Ti4SiN3 [R-3m] by PBEsol → bulk modulus 228 GPa
alpha-MgH2 [P42/mnm], at 1.5 GPa by HSEsol → calculated smallest direct gap 5.729 eV
chalcopyrite CdGeAs2 [I-42d], +1.5% uniaxial strain along [110] by GAM → volume 27.8 Å³ per atom
AgBiSrSe₃ [Cmcm] by HSE06 → calculated smallest direct gap 1.892 eV, hole mass (harmonic mean over directions) 0.366 m_e
PtBr₂ClI [C2/m] by PET-OMAD-S+D3(BJ) (machine-learned potential) → bulk modulus 35 GPa
Th2SiGeSe2 [Immm] by optB86b-vdW → density of states within about 0.4 eV of the Fermi level 0.229 states/eV per atom
Al₃AgAs₂Te₂ [P4̄m2] by SCAN+rVV10 → mean electron effective mass 0.38 electron masses
ZrIrAuZn [I-4m2] by HSE06 → calculated band gap 0.00 eV
GeInSbSe [P3m1] by LDA → shear modulus (Hill average) 19.72 GPa, Young's modulus (Hill average) 49.79 GPa, elastic constant C11 86.36 GPa, elastic constant C12 26.28 GPa, elastic constant C13 24.79 GPa, elastic constant C33 31.36 GPa
Sc2Mn3Ir [R-3m] by r2SCAN (remark: doubtful: it relaxed to a cell whose proportions differ from the given one's by over 8%) → bulk modulus 83 GPa
AuAg₃S₂ [R3̄m] by HSE06 → formation energy -0.16 eV per atom
MnRu2Sn [Fm-3m] by PBEsol (remark: not the ground state) → net magnetic moment 0.77 μB per atom